Computed values

tetragonal Ba<sub>2</sub>Nb<sub>5</sub>O<sub>9</sub> (space group P4/mmm) was studied in r2SCAN, where its calculated density equals 6.85 g/cc, its energy above the convex hull of competing phases equals -11 meV atom⁻¹, its cohesive energy equals 6.66 eV atom⁻¹ and its DOS at E<sub>F</sub> equals 0.14 per eV per atom.
The (0001) surface of Ti3SnC2 (space group P63/mmc) was studied in LDA, where its γ<sub>surf</sub> equals 2.03 J/m².
cubic PtAsP (space group P2<sub>1</sub>3) was studied in HSE06, where its computed minimum direct band gap equals 1.79 eV.
Within r2SCAN, orthorhombic Ba<sub>4</sub>Cu<sub>2</sub>Sc<sub>2</sub>O<sub>9</sub> (space group Fmmm) is found to have a maximum local magnetic moment of 0.23 μ_B, a magnetization of 0.00 T and a magnetic energy difference ΔE = E<sub>other</sub> − E<sub>FM</sub> (lowest-energy other order) of -4 meV per magnetic atom.
Within r2SCAN+rVV10, the (211) surface of tetragonal ThB<sub>4</sub> (space group P4/mbm) is found to have a γ<sub>surf</sub> of 2.28 J/m².
Within r2SCAN, monoclinic Cu<sub>2</sub>ZnSnTe<sub>2</sub>Se<sub>2</sub> (space group C2) is found to have a calculated density of 5.82 g/cc, an energy above the convex hull of competing phases of 41 meV atom⁻¹ and a cohesive energy of 3.12 eV atom⁻¹.
Within r2SCAN, the helium interstitial (He<sub>i</sub>) in monoclinic HfZr<sub>5</sub>C<sub>6</sub> (space group C2/m) is found to have a binding energy of an extra helium atom to the host lattice of -4.24 eV, a lattice volume expansion due to a single helium interstitial of 5.2 Å^3 and a Δμ<sub>tot</sub> of the cell upon incorporation of a single He atom of 0.00 μ_B.
The (100) surface of Tb16FeP15 (space group Im-3m) was studied in r2SCAN, where its γ<sub>surf</sub> equals 0.83 J/m².